Simulation summary

We ran DFT-LDA on Hf3WCo2Ge3 (Amm2) and found that its density of states within about 0.2 eV of the Fermi level is 0.550 states/eV per atom.
When tetragonal Cd₂SeTe (No. 129) is calculated with r2SCAN+rVV10, the density of states within about 0.2 eV of the Fermi level is 0.218 states/eV per atom.
When trigonal Nb₂Re₇ (No. 164) (on the lattice of V2Re7) is calculated with r2SCAN meta-GGA, the density of states within about 0.2 eV of the Fermi level is 0.735 states/eV per atom.
When hexagonal NiCuIn₂ (No. 187) is calculated with r2SCAN meta-GGA, the density of states within about 0.2 eV of the Fermi level is 0.496 states/eV per atom.
We ran HSE06 hybrid DFT on orthorhombic In₂Al₂SbAs₃ (No. 65) and found that its density of states within about 0.2 eV of the Fermi level is 0.360 states/eV per atom.
We ran r2SCAN meta-GGA on monoclinic SrCaPd₂Al₄Si₂ (No. 5) (+1.2% biaxial strain in the (100) plane) and found that its density of states within about 0.2 eV of the Fermi level is 0.265 states/eV per atom, its energy relative to the unstrained cell is 2.619 meV/atom and its mean in-plane stress, positive in tension is 1.748 GPa.
When rhombohedral TcCuF₆ (No. 148) is calculated with DFT (PBEsol) (remark: doubtful: the average over energy may be far from the value at the Fermi level itself, and can even change the other way), the density of states within about 0.2 eV of the Fermi level is 1.519 states/eV per atom.
In the lab, FePt3 (Cu3Au type, Pm-3m) shows an ordered moment of 3.3 μB (for Fe, 0 K, saturation moment). We ran HSE06 hybrid DFT on tetragonal FePt₃ (No. 139) and found that its density of states within about 0.2 eV of the Fermi level is 0.575 states/eV per atom, its spin polarisation near the Fermi level is -36.00 % and its largest spin moment on one atom is 3.733 μB.